Calculated properties

Crystal  Space group  Theory  R(450 nm) [%]  R(550 nm) [%]  R(633 nm) [%]  R(650 nm) [%]
NiAuZn6  C2/m  r²SCAN  63  58  65  66
YFeCoSi2  I-4m2  r²SCAN  38  39  48  49